Simulation summary

NiSb2 (101)/As2Se3 (010) interface by r²SCAN+rVV10 with HSE06 band edges (remark: this method failed a lab check: a barrier's change between two metals on one substrate) → electron barrier 0.978 eV, hole barrier 0.987 eV
Ti3AlN (100)/MgAl2O4 (100) interface by r²SCAN+rVV10 with HSE06 band edges (remark: this method failed a lab check: a barrier's change between two metals on one substrate) → electron barrier 2.70 eV, hole barrier 4.57 eV
MgAg (110)/CdTe (110) interface by r²SCAN+rVV10 with HSE06 band edges (remark: this method failed a lab check: a barrier's change between two metals on one substrate) → electron barrier 0.249 eV, hole barrier 1.04 eV
Ni2Si (100)/monoclinic BiVO4 (010) interface by r²SCAN+rVV10 with HSE06 band edges (remark: this method failed a lab check: a barrier's change between two metals on one substrate) → electron barrier 0.313 eV, hole barrier 2.83 eV
HfN (100)/AgCd2GaS4 (100) interface by r²SCAN+rVV10 with HSE06 band edges (remark: this method failed a lab check: a barrier's change between two metals on one substrate) → electron barrier 0.128 eV, hole barrier 2.10 eV
hexagonal Co (0001)/BaMg2P2 (10-11) interface by r²SCAN+rVV10 with HSE06 band edges (remark: this method failed a lab check: a barrier's change between two metals on one substrate) → electron barrier 0.0817 eV, hole barrier 1.67 eV
Sn (100)/TiO2 (101) (anatase structure) stack by r²SCAN+rVV10 with HSE06 band edges → electron barrier 0.194 eV
Fe on InP(110) by r²SCAN with HSE06 band edges (remark: this method failed a lab check: a barrier's change between two contacts on one III–V crystal; this method failed a lab check: a barrier's change between two nitrides or other such compounds on Si or Ge) → electron barrier 0.295 eV, hole barrier 1.04 eV [measured: Fe on InP: Schottky barrier for electrons 0.55 eV ((110) face, 300 K, n-type, chemically etched surface, I-V)]
YPd3 (111)/WS2 (0001) interface by r²SCAN+rVV10 with HSE06 band edges (remark: this method failed a lab check: a barrier's change between two metals on one substrate) → electron barrier 0.526 eV, hole barrier 0.978 eV
Rh (100)/AlGaN2 (010) [wurtzite (10-10)] interface by r²SCAN+rVV10 with HSE06 band edges (remark: this method failed a lab check: a barrier's change between two metals on one substrate) → electron barrier 2.42 eV, hole barrier 1.97 eV
Ti2AlN (0001)/LiO (0001) interface by r²SCAN+rVV10 with HSE06 band edges (remark: this method failed a lab check: a barrier's change between two metals on one substrate) → electron barrier 3.19 eV, hole barrier 1.17 eV
MoN–SiGe (110) interface by r²SCAN with HSE06 band edges (remark: this method failed a lab check: a barrier's change between two nitrides or other such compounds on Si or Ge) → electron barrier 0.779 eV, hole barrier 0.255 eV
Al (110)/SrMoO4 (001) interface, coincidence cell 2 by r²SCAN+rVV10 with HSE06 band edges (remark: this method failed a lab check: a barrier's change between two metals on one substrate) → electron barrier 0.518 eV, hole barrier 4.66 eV
V (111)/Rb2SnCl6 (111) interface by r²SCAN+rVV10 with HSE06 band edges (remark: this method failed a lab check: a barrier's change between two metals on one substrate) → electron barrier -0.348 eV, hole barrier 4.12 eV
Li–InAs (110) interface by r²SCAN with HSE06 band edges (remark: this method failed a lab check: a barrier's change between two contacts on one III–V crystal; this method failed a lab check: a barrier's change between two nitrides or other such compounds on Si or Ge) → electron barrier -1.05 eV, hole barrier 1.30 eV
I41/amd Sn(110) on R-3m BaTiF6(11-20) by r²SCAN+rVV10 with HSE06 band edges (remark: this method failed a lab check: a barrier's change between two metals on one substrate) → electron barrier 0.580 eV, hole barrier 6.06 eV
MnIr (110)/RbNdO2 (10-14) interface by r²SCAN+rVV10 with HSE06 band edges (remark: this method failed a lab check: a barrier's change between two metals on one substrate; 4f levels left out) → electron barrier 1.87 eV, hole barrier 2.92 eV
ScSi–Ge (111) interface by r²SCAN with HSE06 band edges → electron barrier 0.369 eV, hole barrier 0.284 eV
a-P0.9Al0.1O2.4/GaN interface by r²SCAN with hybrid band edges (remark: a learned potential made the glass; this method failed a lab check: barrier for electrons) → electron barrier 5.17 eV
Ru (0001)/NaHoS2 (0001) interface by r²SCAN+rVV10 with HSE06 band edges (remark: this method failed a lab check: a barrier's change between two metals on one substrate; 4f levels left out) → electron barrier 2.69 eV, hole barrier 0.417 eV
Im-3m Na(110) on F-43m ZnSe(110) by r²SCAN+rVV10 with HSE06 band edges (remark: this method failed a lab check: a barrier's change between two metals on one substrate) → electron barrier 0.306 eV, hole barrier 2.04 eV
C2/m NbAs2(20-1) on F-43m CdTe(100), fit 2 by r²SCAN+rVV10 with HSE06 band edges (remark: this method failed a lab check: a barrier's change between two metals on one substrate) → electron barrier 1.09 eV, hole barrier 0.201 eV
PdCoO2 (01-12)/TmOI (001) interface by r²SCAN+rVV10 with HSE06 band edges (remark: this method failed a lab check: a barrier's change between two metals on one substrate; 4f levels left out) → electron barrier 2.08 eV, hole barrier 1.94 eV
YRh2 (111)/MgMoN2 (0001) interface by r²SCAN+rVV10 with HSE06 band edges (remark: this method failed a lab check: a barrier's change between two metals on one substrate) → electron barrier 1.05 eV, hole barrier 0.225 eV
Al (110)/Sr2Ta2O7 (010) interface by r²SCAN+rVV10 with HSE06 band edges (remark: this method failed a lab check: a barrier's change between two metals on one substrate) → electron barrier -0.0131 eV, hole barrier 4.37 eV
Ta–AlGaSb2 (110) interface by r²SCAN with HSE06 band edges (remark: this method failed a lab check: a barrier's change between two contacts on one III–V crystal; this method failed a lab check: a barrier's change between two nitrides or other such compounds on Si or Ge) → electron barrier 0.332 eV, hole barrier 0.516 eV
Fm-3m Al(100) on R-3m CsICl2(12-32) by r²SCAN+rVV10 with HSE06 band edges (remark: this method failed a lab check: a barrier's change between two metals on one substrate) → electron barrier 0.664 eV, hole barrier 2.54 eV
YAg (100)/ZnP2 (001) interface by r²SCAN+rVV10 with HSE06 band edges (remark: this method failed a lab check: a barrier's change between two metals on one substrate) → electron barrier 0.510 eV, hole barrier 1.61 eV
Au (100)/AgInO2 (01-12) interface by r²SCAN+rVV10 with HSE06 band edges (remark: this method failed a lab check: a barrier's change between two metals on one substrate) → electron barrier 0.267 eV, hole barrier 1.35 eV
I4/mcm Cr5B3(001) on I-4 ZnAl2Se4(100) by r²SCAN+rVV10 with HSE06 band edges (remark: this method failed a lab check: a barrier's change between two metals on one substrate) → electron barrier 2.12 eV, hole barrier 1.11 eV
TiSi2 (001) [Cmcm]/CdGeAs2 (110) interface by r²SCAN+rVV10 with HSE06 band edges (remark: this method failed a lab check: a barrier's change between two metals on one substrate) → electron barrier -0.194 eV, hole barrier 0.648 eV
Ru2Si–CdSe (0001) interface by r²SCAN with HSE06 band edges (remark: this method failed a lab check: a barrier's change between two contacts on one III–V crystal; this method failed a lab check: a barrier's change between two nitrides or other such compounds on Si or Ge) → electron barrier -0.371 eV, hole barrier 1.79 eV